Relaxed structures from a DFT study of CHOH adsorbed on Rh(111) precovered with 1.3 (Cp) per nm²

They can include metastable forms and reference structures, such as a clean host or a free molecule. Learned potentials proposed many of the starting structures, and made any amorphous part.

A slab (C11H12ORh100), relaxed in rev-vdW-DF2 with the first 50 atoms held:
124
Lattice="13.4753 0 0 -6.7377 11.67 0 0 0 22.5" pbc="T T F"
Rh 0 1.556 6
Rh 2.695 1.556 6
Rh 5.39 1.556 6
Rh 8.085 1.556 6
Rh 10.78 1.556 6
Rh -1.347 3.89 6
Rh 1.348 3.89 6
Rh 4.043 3.89 6
Rh 6.738 3.89 6
Rh 9.433 3.89 6
Rh -2.695 6.224 6
Rh 0 6.224 6
Rh 2.695 6.224 6
Rh 5.39 6.224 6
Rh 8.085 6.224 6
Rh -4.043 8.558 6
Rh -1.347 8.558 6
Rh 1.348 8.558 6
Rh 4.043 8.558 6
Rh 6.738 8.558 6
Rh -5.39 10.892 6
Rh -2.695 10.892 6
Rh 0 10.892 6
Rh 2.695 10.892 6
Rh 5.39 10.892 6
Rh 1.348 0.778 8.2
Rh 4.043 0.778 8.2
Rh 6.738 0.778 8.2
Rh 9.433 0.778 8.2
Rh 12.128 0.778 8.2
Rh 0 3.112 8.2
Rh 2.695 3.112 8.2
Rh 5.39 3.112 8.2
Rh 8.085 3.112 8.2
Rh 10.78 3.112 8.2
Rh -1.347 5.446 8.2
Rh 1.348 5.446 8.2
Rh 4.043 5.446 8.2
Rh 6.738 5.446 8.2
Rh 9.433 5.446 8.2
Rh -2.695 7.78 8.2
Rh 0 7.78 8.2
Rh 2.695 7.78 8.2
Rh 5.39 7.78 8.2
Rh 8.085 7.78 8.2
Rh -4.043 10.114 8.2
Rh -1.347 10.114 8.2
Rh 1.348 10.114 8.2
Rh 4.043 10.114 8.2
Rh 6.738 10.114 8.2
Rh 2.691 9.331 10.349
Rh 2.707 0.001 10.386
Rh -1.341 2.335 10.351
Rh 1.353 2.347 10.376
Rh 6.727 2.336 10.353
Rh 9.432 2.334 10.351
Rh 4.038 2.351 10.378
Rh -2.689 4.679 10.357
Rh 0.017 4.664 10.375
Rh 2.702 4.671 10.377
Rh 5.379 4.667 10.39
Rh 8.08 4.674 10.356
Rh -4.041 7.016 10.364
Rh -1.338 7.013 10.381
Rh 1.356 6.995 10.367
Rh 4.046 6.987 10.376
Rh 6.726 7.004 10.371
Rh -5.381 9.329 10.373
Rh -2.696 9.337 10.373
Rh -0.015 9.327 10.378
Rh 5.398 9.324 10.362
Rh -6.726 11.663 10.363
Rh -1.365 11.666 10.378
Rh 1.334 11.664 10.36
Rh 4.044 11.665 10.356
Rh -0.026 1.548 12.522
Rh 2.691 1.542 12.51
Rh 10.775 1.549 12.524
Rh 5.41 1.57 12.519
Rh 8.092 1.561 12.523
Rh -1.363 3.868 12.521
Rh 6.759 3.88 12.523
Rh 9.437 3.877 12.524
Rh -2.69 6.185 12.512
Rh -0.012 6.229 12.51
Rh 8.124 6.191 12.507
Rh 1.358 8.565 12.518
Rh 4.005 8.595 12.499
Rh -5.43 10.898 12.522
Rh 0.029 10.916 12.513
Rh 2.693 10.904 12.523
Rh 5.384 10.9 12.532
Rh 2.693 6.242 12.611
Rh 5.429 6.27 12.647
Rh -4.049 8.549 12.59
Rh 1.327 3.881 12.692
Rh 4.065 3.901 12.699
Rh -1.338 8.547 12.695
Rh 6.731 8.559 12.651
Rh -2.698 10.91 12.697
C 6.194 7.387 14.219
C -3.581 8.833 14.637
C 1.938 3.401 14.725
C 3.415 3.404 14.736
C 1.497 4.769 14.697
C 3.856 4.769 14.724
C 2.677 5.657 14.651
H 7.01 6.84 14.738
C -2.225 8.25 14.699
C -1.257 9.312 14.732
C -3.398 10.297 14.698
C -1.992 10.595 14.732
H 4.69 8.444 14.792
H 1.351 2.571 15.122
H 3.999 2.575 15.137
H 0.525 5.104 15.065
H 4.812 5.106 15.124
H -2.042 7.239 15.066
H -0.248 9.22 15.138
H -4.178 10.964 15.07
H -1.558 11.509 15.14
H 2.673 6.603 15.203
O 5.381 7.869 15.212
H -4.408 8.363 15.18

A slab (C11H12ORh100), relaxed in rev-vdW-DF2 with the first 50 atoms held:
124
Lattice="13.4753 0 0 -6.7377 11.67 0 0 0 22.5" pbc="T T F"
Rh 0 1.556 6
Rh 2.695 1.556 6
Rh 5.39 1.556 6
Rh 8.085 1.556 6
Rh 10.78 1.556 6
Rh -1.347 3.89 6
Rh 1.348 3.89 6
Rh 4.043 3.89 6
Rh 6.738 3.89 6
Rh 9.433 3.89 6
Rh -2.695 6.224 6
Rh 0 6.224 6
Rh 2.695 6.224 6
Rh 5.39 6.224 6
Rh 8.085 6.224 6
Rh -4.043 8.558 6
Rh -1.347 8.558 6
Rh 1.348 8.558 6
Rh 4.043 8.558 6
Rh 6.738 8.558 6
Rh -5.39 10.892 6
Rh -2.695 10.892 6
Rh 0 10.892 6
Rh 2.695 10.892 6
Rh 5.39 10.892 6
Rh 1.348 0.778 8.2
Rh 4.043 0.778 8.2
Rh 6.738 0.778 8.2
Rh 9.433 0.778 8.2
Rh 12.128 0.778 8.2
Rh 0 3.112 8.2
Rh 2.695 3.112 8.2
Rh 5.39 3.112 8.2
Rh 8.085 3.112 8.2
Rh 10.78 3.112 8.2
Rh -1.347 5.446 8.2
Rh 1.348 5.446 8.2
Rh 4.043 5.446 8.2
Rh 6.738 5.446 8.2
Rh 9.433 5.446 8.2
Rh -2.695 7.78 8.2
Rh 0 7.78 8.2
Rh 2.695 7.78 8.2
Rh 5.39 7.78 8.2
Rh 8.085 7.78 8.2
Rh -4.043 10.114 8.2
Rh -1.347 10.114 8.2
Rh 1.348 10.114 8.2
Rh 4.043 10.114 8.2
Rh 6.738 10.114 8.2
Rh 2.691 9.331 10.348
Rh 2.701 0.001 10.376
Rh -1.342 2.335 10.35
Rh 1.352 2.348 10.377
Rh 6.728 2.336 10.353
Rh 9.432 2.333 10.351
Rh 4.038 2.35 10.378
Rh -2.689 4.679 10.358
Rh 0.017 4.665 10.375
Rh 2.702 4.67 10.378
Rh 5.379 4.666 10.39
Rh 8.08 4.675 10.354
Rh -4.043 7.02 10.371
Rh -1.34 7.013 10.379
Rh 1.356 6.995 10.366
Rh 4.045 6.987 10.375
Rh 6.726 7.003 10.37
Rh -5.378 9.326 10.381
Rh -2.696 9.335 10.375
Rh -0.014 9.325 10.379
Rh 5.398 9.323 10.361
Rh -6.726 11.664 10.363
Rh -1.36 11.667 10.369
Rh 1.336 11.664 10.359
Rh 4.044 11.664 10.356
Rh -0.025 1.545 12.523
Rh 2.69 1.533 12.511
Rh 10.775 1.549 12.524
Rh 5.409 1.56 12.521
Rh 8.091 1.56 12.524
Rh -1.363 3.869 12.52
Rh 6.758 3.879 12.523
Rh 9.437 3.875 12.524
Rh -2.693 6.186 12.507
Rh -0.009 6.228 12.507
Rh 8.116 6.184 12.503
Rh 1.358 8.565 12.519
Rh 4.003 8.595 12.498
Rh -5.431 10.894 12.52
Rh 0.029 10.914 12.516
Rh 2.694 10.904 12.523
Rh 5.381 10.899 12.531
Rh 2.696 6.241 12.61
Rh 5.425 6.268 12.65
Rh 6.723 8.553 12.643
Rh -2.693 10.913 12.608
Rh 1.327 3.881 12.693
Rh 4.065 3.897 12.697
Rh -4.048 8.556 12.687
Rh -1.327 8.558 12.696
C 6.185 7.39 14.221
C -2.687 10.335 14.643
C 1.934 3.411 14.726
C 3.411 3.398 14.735
C 1.51 4.785 14.697
C 3.868 4.758 14.722
C 2.699 5.66 14.651
H 6.997 6.846 14.746
C -3.428 8.082 14.728
C -1.951 8.08 14.73
C -3.868 9.449 14.701
C -1.507 9.446 14.701
H 4.682 8.453 14.788
H 1.339 2.589 15.127
H 3.987 2.561 15.131
H 0.542 5.13 15.064
H 4.828 5.081 15.123
H -1.372 7.248 15.134
H -4.009 7.251 15.13
H -4.839 9.786 15.069
H -0.538 9.784 15.072
H 2.707 6.605 15.204
O 5.373 7.881 15.212
H -2.684 11.281 15.197

A slab (C11H12ORh100), relaxed in rev-vdW-DF2 with the first 50 atoms held:
124
Lattice="13.4753 0 0 -6.7377 11.67 0 0 0 22.5" pbc="T T F"
Rh 0 1.556 6
Rh 2.695 1.556 6
Rh 5.39 1.556 6
Rh 8.085 1.556 6
Rh 10.78 1.556 6
Rh -1.347 3.89 6
Rh 1.348 3.89 6
Rh 4.043 3.89 6
Rh 6.738 3.89 6
Rh 9.433 3.89 6
Rh -2.695 6.224 6
Rh 0 6.224 6
Rh 2.695 6.224 6
Rh 5.39 6.224 6
Rh 8.085 6.224 6
Rh -4.043 8.558 6
Rh -1.347 8.558 6
Rh 1.348 8.558 6
Rh 4.043 8.558 6
Rh 6.738 8.558 6
Rh -5.39 10.892 6
Rh -2.695 10.892 6
Rh 0 10.892 6
Rh 2.695 10.892 6
Rh 5.39 10.892 6
Rh 1.348 0.778 8.2
Rh 4.043 0.778 8.2
Rh 6.738 0.778 8.2
Rh 9.433 0.778 8.2
Rh 12.128 0.778 8.2
Rh 0 3.112 8.2
Rh 2.695 3.112 8.2
Rh 5.39 3.112 8.2
Rh 8.085 3.112 8.2
Rh 10.78 3.112 8.2
Rh -1.347 5.446 8.2
Rh 1.348 5.446 8.2
Rh 4.043 5.446 8.2
Rh 6.738 5.446 8.2
Rh 9.433 5.446 8.2
Rh -2.695 7.78 8.2
Rh 0 7.78 8.2
Rh 2.695 7.78 8.2
Rh 5.39 7.78 8.2
Rh 8.085 7.78 8.2
Rh -4.043 10.114 8.2
Rh -1.347 10.114 8.2
Rh 1.348 10.114 8.2
Rh 4.043 10.114 8.2
Rh 6.738 10.114 8.2
Rh 2.694 0.01 10.354
Rh 5.394 0.003 10.354
Rh 8.092 0.012 10.376
Rh 10.785 0.008 10.393
Rh 13.465 0.001 10.371
Rh 6.75 2.326 10.371
Rh 9.434 2.333 10.374
Rh 12.115 2.33 10.377
Rh 1.344 2.35 10.377
Rh 4.044 2.351 10.379
Rh 0.007 4.655 10.379
Rh 2.698 4.667 10.376
Rh 5.384 4.657 10.377
Rh 8.089 4.658 10.367
Rh 10.776 4.66 10.368
Rh -1.339 6.993 10.362
Rh 1.362 6.995 10.365
Rh 4.04 6.996 10.373
Rh 6.726 6.993 10.358
Rh 9.428 6.997 10.354
Rh -2.698 9.333 10.358
Rh 0.011 9.335 10.363
Rh 2.703 9.344 10.362
Rh 5.388 9.325 10.355
Rh 8.077 9.338 10.358
Rh 0.005 1.549 12.521
Rh 2.695 1.514 12.512
Rh 5.387 1.525 12.516
Rh -1.335 3.905 12.512
Rh 6.726 3.889 12.506
Rh -2.699 6.242 12.525
Rh -0.028 6.248 12.515
Rh 5.418 6.204 12.5
Rh 8.098 6.235 12.526
Rh -4.057 8.557 12.527
Rh -1.35 8.558 12.528
Rh 1.361 8.56 12.528
Rh -5.373 10.892 12.518
Rh -2.699 10.878 12.525
Rh -0.022 10.874 12.524
Rh 2.68 10.864 12.505
Rh 5.411 10.92 12.549
Rh 9.432 3.918 12.607
Rh 2.69 6.239 12.601
Rh 6.737 8.536 12.639
Rh 8.063 1.547 12.693
Rh 10.786 1.563 12.696
Rh 1.336 3.886 12.702
Rh 4.054 3.876 12.698
Rh 4.058 8.564 12.653
C 5.402 8.765 14.136
C 9.418 3.352 14.644
C 2.708 5.686 14.644
C 8.665 1.101 14.732
C 10.141 1.091 14.732
C 8.233 2.471 14.697
C 10.591 2.455 14.704
C 1.959 3.435 14.737
C 3.437 3.427 14.735
C 1.525 4.805 14.705
C 3.884 4.793 14.701
O 5.435 10.104 14.71
H 5.407 8.023 14.955
H 6.352 10.266 15.021
H 8.076 0.275 15.133
H 10.718 0.251 15.119
H 1.376 2.607 15.143
H 4.013 2.594 15.14
H 7.264 2.817 15.062
H 11.561 2.789 15.077
H 4.856 5.128 15.067
H 0.557 5.154 15.071
H 9.422 4.303 15.188
H 2.711 6.641 15.181

A slab (C11H12ORh100), relaxed in rev-vdW-DF2 with the first 50 atoms held:
124
Lattice="13.4753 0 0 -6.7377 11.67 0 0 0 22.5" pbc="T T F"
Rh 0 1.556 6
Rh 2.695 1.556 6
Rh 5.39 1.556 6
Rh 8.085 1.556 6
Rh 10.78 1.556 6
Rh -1.347 3.89 6
Rh 1.348 3.89 6
Rh 4.043 3.89 6
Rh 6.738 3.89 6
Rh 9.433 3.89 6
Rh -2.695 6.224 6
Rh 0 6.224 6
Rh 2.695 6.224 6
Rh 5.39 6.224 6
Rh 8.085 6.224 6
Rh -4.043 8.558 6
Rh -1.347 8.558 6
Rh 1.348 8.558 6
Rh 4.043 8.558 6
Rh 6.738 8.558 6
Rh -5.39 10.892 6
Rh -2.695 10.892 6
Rh 0 10.892 6
Rh 2.695 10.892 6
Rh 5.39 10.892 6
Rh 1.348 0.778 8.2
Rh 4.043 0.778 8.2
Rh 6.738 0.778 8.2
Rh 9.433 0.778 8.2
Rh 12.128 0.778 8.2
Rh 0 3.112 8.2
Rh 2.695 3.112 8.2
Rh 5.39 3.112 8.2
Rh 8.085 3.112 8.2
Rh 10.78 3.112 8.2
Rh -1.347 5.446 8.2
Rh 1.348 5.446 8.2
Rh 4.043 5.446 8.2
Rh 6.738 5.446 8.2
Rh 9.433 5.446 8.2
Rh -2.695 7.78 8.2
Rh 0 7.78 8.2
Rh 2.695 7.78 8.2
Rh 5.39 7.78 8.2
Rh 8.085 7.78 8.2
Rh -4.043 10.114 8.2
Rh -1.347 10.114 8.2
Rh 1.348 10.114 8.2
Rh 4.043 10.114 8.2
Rh 6.738 10.114 8.2
Rh 0 0.013 10.362
Rh 8.079 0.001 10.371
Rh -1.34 2.345 10.36
Rh 1.355 2.339 10.386
Rh 4.051 2.318 10.372
Rh 6.725 2.318 10.38
Rh 9.425 2.327 10.351
Rh -2.682 4.666 10.364
Rh 0.003 4.667 10.374
Rh 2.682 4.653 10.376
Rh 5.386 4.657 10.353
Rh 8.087 4.663 10.356
Rh -4.032 7.002 10.359
Rh -1.331 7.006 10.378
Rh 1.335 6.997 10.38
Rh 4.031 6.998 10.358
Rh 6.736 7.003 10.355
Rh -5.39 9.341 10.354
Rh 0.001 9.346 10.366
Rh 2.689 9.344 10.36
Rh 5.387 9.348 10.359
Rh -2.692 9.35 10.38
Rh -4.032 11.664 10.381
Rh -1.345 11.669 10.378
Rh 4.044 11.665 10.375
Rh -0.012 1.519 12.516
Rh 2.68 1.556 12.511
Rh 8.122 1.574 12.514
Rh 10.776 1.602 12.505
Rh 4.063 3.897 12.515
Rh 6.744 3.91 12.526
Rh 9.425 3.897 12.524
Rh -2.728 6.237 12.512
Rh 2.724 6.228 12.51
Rh 5.399 6.217 12.522
Rh 8.079 6.226 12.528
Rh -1.353 8.54 12.512
Rh 4.045 8.512 12.501
Rh 6.74 8.546 12.525
Rh -4.066 8.55 12.524
Rh 1.349 8.563 12.526
Rh -5.428 10.866 12.525
Rh -1.363 3.884 12.608
Rh 0.032 10.88 12.589
Rh 5.405 1.571 12.694
Rh 1.354 3.873 12.697
Rh -0.003 6.24 12.699
Rh -2.708 10.876 12.7
Rh 2.725 10.872 12.668
Rh 5.371 10.88 12.673
C 4.043 10.736 14.235
C -0.866 4.165 14.646
C -0.443 11.169 14.635
C 6.109 0.964 14.693
C 4.703 1.259 14.735
C 0.495 3.591 14.705
C 1.454 4.66 14.731
C -0.693 5.63 14.703
C 0.71 5.937 14.732
C -1.799 10.586 14.697
C -2.769 11.647 14.737
H 10.703 0.904 14.782
H 4.07 9.758 14.756
H 6.886 1.636 15.061
H 4.279 2.177 15.144
H 0.685 2.583 15.078
H 2.465 4.579 15.133
H -1.476 6.294 15.073
H 1.137 6.858 15.134
H -1.986 9.576 15.067
H -3.774 11.548 15.149
O 10.748 0.016 15.22
H -1.687 3.691 15.196
H 0.384 10.701 15.179
